DFT results

PET-OMAD-S (machine-learned potential) predicts that Au3Cu2BiIn2Sn (P3m1) (remark: doubtful: the cell and its end members may not have kept one structure) has an enthalpy of mixing ΔH_mix from the P3m1 end members Au3Bi3In2Sn and Au3Cu3In2Sn of 13.04 meV per atom.